DFT results

With r²SCAN, we obtain for LiBaNiGe [Cmcm] a net moment of 0.00 μB/atom.
With r²SCAN, we obtain for LiCrF4 [Cmmm] (remark: the magnetic order is undecided) a net moment of 0.50 μB/atom.
Calculations on ZnF3 [I4/mcm] with PBEsol yield a net moment of 0.00 μB/atom.
Calculations on Ba2AuPF2 [P63/mmc] with r²SCAN yield a net moment of 0.00 μB/atom.
With r²SCAN, we obtain for PbHgMo2S4 [P3m1] a net moment of 0.00 μB/atom.
With r²SCAN, we obtain for Na2NiTe2 [Cmc21] a net moment of 0.00 μB/atom.
With r²SCAN, we obtain for ScHfN2 [R-3m] a net moment of 0.00 μB/atom.
With r²SCAN, we obtain for Rb2PtC2 [P-3m1] a net moment of 0.00 μB/atom.
With r²SCAN, we obtain for Sr2PbWO6 [P21/c] a net moment of 0.00 μB/atom.
With r2SCAN+rVV10, we obtain for K3SbO3 [R3m] a net moment of 0.00 μB/atom.
With PBEsol, we obtain for NaTaO3 [R3c] a net moment of 0.00 μB/atom.
With r²SCAN, we obtain for CsCdIn6 [R-3m] a net moment of 0.00 μB/atom.
Calculations on Na7Te2F3 [P4/mmm] with r²SCAN yield a net moment of 0.00 μB/atom.
With r²SCAN, we obtain for Heusler YAu2In [Fm-3m] a net moment of 0.00 μB/atom.
With r²SCAN, we obtain for MgHg [Pm-3m] a net moment of 0.00 μB/atom.
Calculations on Tl2SeO3 [P63] with r2SCAN+rVV10 yield a net moment of 0.00 μB/atom.
With r²SCAN, we obtain for LiSi2As3 [Cmc21] a net moment of 0.00 μB/atom.
With HSE06, we obtain for Ca3SnO [P63/mmc] a net moment of 0.00 μB/atom.
Calculations on NaCdF3 [Cmcm] with r²SCAN yield a net moment of 0.00 μB/atom.
Calculations on KIn2Sn2 [I4/mmm] with r²SCAN yield a net moment of 0.00 μB/atom.
Calculations on TiCu2Hg [Fm-3m] with r²SCAN yield a net moment of 0.00 μB/atom.
Calculations on CsPdCl3 [Ibam] with r2SCAN+rVV10 yield a net moment of 0.00 μB/atom.
With r2SCAN+rVV10, we obtain for NbOBrF [C2] a net moment of 0.00 μB/atom.
With r²SCAN, we obtain for AcB3S6 [R3] a net moment of 0.00 μB/atom.